RPBE at r2SCAN's lattice predicts that interstitial nitrogen adjacent to a phosphorus dopant on a nitrogen site in wurtzite GaN (q = +1, point group C1) has an average distance between the defect P atom and 2 neighboring N atoms of 1.770 Å and an average distance between the defect N atom and 3 neighboring Ga atoms of 1.918 Å.